First-principles data

| Formula | Symmetry | Case | Functional | Remark | Result |
|---|---|---|---|---|---|
| Al$_{2}$PbBr$_{6}$ | R3 | - | r2SCAN+D3(BJ) | - | mean electron mass 1.65 m_e |
| kesterite copper zinc germanium sulfide | - | Zn-site W, 1-in-4 replacement | MS0 | - | net spin moment of the cell 0.000 μB; largest spin moment on one atom 0.000 μB |
| LaPd$_{6}$Bi | P4/mmm | $\mathrm{Pd_{i}}$[0] defect, cell size N$_{atoms}$ = 32 | HSE06 | - | density of states within about 0.4 eV of the Fermi level 0.300 states/eV per atom |
| Fe$_{4}$PtPd$_{2}$Ni$_{3}$ | P4mm | $\mathrm{Co_{Fe}}$ defect (site 4 of 4), 25% Co-doped | LDA | - | density of states within about 0.4 eV of the Fermi level 1.005 states/eV per atom; spin polarisation near the Fermi level -49.02 %; net spin moment of the cell 12.7 μB; largest spin moment on one atom 2.741 μB |
| Ta$_{7}$Nb$_{9}$ | Pm$\bar{3}$m | $\mathrm{V_{Ta}}$[0] defect (site 3 of 3), cell size N$_{atoms}$ = 32 | PBEsol | - | density of states within about 0.4 eV of the Fermi level 1.200 states/eV per atom |
| MgCN$_{2}$ | R$\bar{3}$m | - | G0W0+BSE | - | binding energy of the lowest direct exciton 1.297 eV; refractive index at 589 nm with excitons 1.797 |
| Ag$_{5}$In$_{3}$ | P3m1 | $\mathrm{V_{Ag}}$[0] defect (site 2 of 5), supercell of 32 atoms, under silver-rich conditions | N12 | doubtful: it includes the strain energy of another functional's geometry | defect formation energy 0.94 eV |
| Mg$_{2}$HfZrN$_{4}$ | P2/m | $\mathrm{Bi_{Zr}}$ defect, 1-in-4 replacement | PET-OMat-S (machine-learned potential) | - | substitution energy 7.38 eV |
| MnFe$_{2}$Ni$_{2}$ | R$\bar{3}$m | - | r2SCAN | - | volume 12.0 Å³/atom |
| IrAuSn4 | P4/mmm | (101) surface, 15.0 Å film | r2SCAN | - | surface energy 0.54 J/m2 |
| Mn$_{3}$Co$_{2}$(100) surface | C2/m | 8.2-Å-thick slab | LDA | doubtful | work function 4.49 eV |
| TiV$_{7}$ | R$\bar{3}$m | - | r2SCAN | - | density of states within about 0.4 eV of the Fermi level 1.640 states/eV per atom |
| Mg$_{4}$TeSeCl$_{4}$ | C2/m | - | r2SCAN+D3(BJ) | - | energy of formation -1.75 eV/atom |
| CsIF$_{6}$(11$\bar{2}$0) surface | R$\bar{3}$ | 12.2-Å-thick slab | AM05 | - | ionization energy 7.52 eV |
| Hf4Sb2AsP | - | (11-20) film, about 8 Å thick, with B for the outermost P | r2SCAN | - | work function 4.15 eV |
| Ni6AuZn5 | P2/m | - | MACE-MPA-0 (machine-learned potential) | without LO-TO splitting | top optical phonon 236 cm-1 |
| HfTiMn4 | F-43m | - | r2SCAN | doubtful | density of states within about 0.4 eV of the Fermi level 0.804 states/eV per atom; spin polarisation near the Fermi level 45.60 %; largest spin moment on one atom 1.733 μB |
| La$_{3}$NOS$_{2}$ | C2/m | - | HSE06 | - | calculated widest gap near the Fermi level 2.922 eV; calculated gap between filled and empty levels 2.922 eV |
| Ru4AlGe5 | Amm2 | - | LDA | - | density of states within about 0.4 eV of the Fermi level 0.725 states/eV per atom; largest spin moment on one atom 0.000 μB |
| RhPt$_{2}$Sn$_{4}$ | R$\bar{3}$m | - | PBEsol | - | energy of formation -0.50 eV/atom |
| Cs$_{4}$RbCuSb$_{2}$(10$\bar{1}$0) surface | R$\bar{3}$m | 9.1-Å-thick slab | HSE06 | doubtful: it includes the strain energy of another functional's geometry | surface energy 0.21 J/m2 |
| YPtPdIn | P63mc | neutral Pd vacancy, 32-atom cell | r2SCAN | - | mean outward shift of the defect site's first shell of neighbours -0.014 Å; largest shift of a host atom 0.043 Å |
| Co$_{8}$Pt$_{3}$ | C2/m | - | PBEsol | - | density of states within about 0.4 eV of the Fermi level 1.122 states/eV per atom; spin polarisation near the Fermi level -55.23 %; largest spin moment on one atom 1.758 μB |
| eta-carbide Nb$_{3}$Cr$_{3}$C | - | - | PET-OMat-S (machine-learned potential) | - | energy of formation -0.18 eV/atom |
| CsBaIrH$_{6}$(110) surface | F$\bar{4}$3m | 5.8-Å-thick slab | rSCAN | - | ionization energy 4.12 eV |
| rhombohedral BaBiO$_{3}$ | R$\bar{3}$ | $\mathrm{Na_{Bi}}$ defect (site 2 of 2), 1-in-8 replacement | HSE06 | - | calculated widest gap near the Fermi level 0.586 eV |
| TiRuIr$_{2}$O$_{8}$ | Imm2 | - | r2SCAN+D3(BJ) | - | energy of formation -1.56 eV/atom |
| Y2PdGe | Amm2 | (010) surface, 5.8 Å film | WC | - | work function 3.10 eV |
| Mg$_{6}$CuZn | I4/mmm | - | PBEsol | - | bulk modulus 46 GPa |
| AgCu$_{2}$PS$_{4}$ | Pmn2$_{1}$ | $\mathrm{Pd_{Cu}}$ defect, 1-in-8 replacement | r2SCAN | - | net spin moment of the cell 1 μB; largest spin moment on one atom 0.432 μB |
| Sc5AsSe5 | C2/m | - | r2SCAN | - | lattice constant a 12.18 Å; lattice constant b 5.439 Å; lattice constant c 7.673 Å; density 4.781 g/cm³; mean distance to the nearest neighbour 2.690 Å; β of the conventional cell 108.3 ° |
| Na2MnGeO4 | Pc | Sb substituting for Mn, 1 in 4 | r2SCAN | - | net spin moment of the cell 16 μB; largest spin moment on one atom 4.191 μB |